DFT results

At the vdW-DF-cx level, Hf on the Ti site (Hf(Ti)) (site 1 of 2) in Ag3Ti4 (I4/mmm) (1/20 substitution) (remark: doubtful: it includes the strain energy of another functional's geometry) shows an energy of substitution of 0.06 eV.